We ran r²SCAN on CuS₂ (Pnnm) and found that its second-order elastic constant C44 is 38.1 GPa, its second-order elastic constant C55 is 23.1 GPa and its second-order elastic constant C66 is 58.6 GPa.
We ran r²SCAN on Fe₂NiSe₄ (C2/m) and found that its average Bader volume of Ni is 10.8 Å³, its average Bader volume of Fe is 11.2 Å³ and its average Bader volume of Se is 25.9 Å³.
When MgScSi (Pnma) is calculated with r²SCAN, the net magnetic moment μ is 0.10 μB per atom.
When Pd₉Mg₂Sb (P4/mmm) is calculated with r²SCAN, the nearest-neighbour Mg–Pd distance is 2.76 Å, the closest Pd–Pd contact distance is 2.78 Å and the nearest-neighbour Pd–Sb distance is 2.81 Å.
When ZnPt₂Ca₃ (Pnma) is calculated with r²SCAN, the ΔEf is -0.81 eV/atom.
When Sc5Rh6Ga (Immm) is calculated with r²SCAN, the real dielectric function ε1(633 nm) is -4.2 and the imaginary permittivity ε″ at 633 nm is 13.
We ran r²SCAN on SnRhTi (P6₃/mmc) and found that its second-order elastic constant C11 is 273 GPa, its second-order elastic constant C12 is 165 GPa, its second-order elastic constant C13 is 92.2 GPa, its second-order elastic constant C33 is 217 GPa and its second-order elastic constant C44 is 34.2 GPa.
We ran r2SCAN+U on Fe₃OF₅ (Pmn2₁) and found that its average electron effective mass is 33.00 m_0.
When SbB₂O₄F (P3₂) is calculated with r²SCAN, the second-order elastic constant C15 is -10.1 GPa.
We ran r²SCAN on Zn₂SrK₂O₄ (C2/m) and found that its electron effective mass in a direction tilted 21 degrees from the perpendicular to the ab plane is 0.33 m_0, its conduction-band effective mass along the [101̄] axis is 0.52 m_0 and its electron effective mass along the b axis is 0.53 m_0.
When Nb₂S (C2/m) is calculated with r²SCAN, the plasma frequency ωp is 2.63 eV, the RMS Fermi velocity is 2.92 ×10⁵ m/s, the resistivity–mean free path product (ρλ) is 22.5 ×10⁻¹⁶ Ω m², the min. plasma freq. is 2.44 eV, the maximum plasma frequency is 2.78 eV and the ρλ along the most favorable axis is 20.6 ×10⁻¹⁶ Ω m².
When GaTaZr (P4/nmm) is calculated with r²SCAN, the principal component of the electric field gradient at the zirconium site is -5.20 ×10²¹ V/m², the electric field gradient asymmetry η at the zirconium nucleus is 0.00, the Zr quadrupolar coupling magnitude is 22.1 MHz, the highest ν_NQR(Zr) is 6.64 MHz, the principal component of the electric field gradient at the tantalum site is -8.84 ×10²¹ V/m² and the electric field gradient asymmetry η at the tantalum nucleus is 0.00.
When AmCoFrSe₃ (Cmcm) is calculated with r2SCAN+rVV10, the N(EF) is 0.42 per eV per atom.
When Sn₄AuAg₃La₂ (P4̄m2) is calculated with r²SCAN, the per-atom electron population of the occupied Au(5d) states is 9.6, the centre of gravity of the occupied Au 5d states with respect to the Fermi energy is -4.88 eV, the per-atom electron population of the occupied Sn(5s) states is 1.5, the centre of gravity of the occupied Sn 5s states with respect to the Fermi energy is -7.56 eV, the per-atom electron population of the occupied Sn(5p) states is 3.0 and the centre of gravity of the occupied Sn 5p states with respect to the Fermi energy is -2.87 eV.
When LiPtH2F8 (P-1) is calculated with HSE, the calculated direct gap Eg^dir is 1.88 eV.
When PaK₃Cl₇ (Cm) is calculated with r2SCAN+rVV10, the magnetic moment on the protactinium atom is 0.92 μB.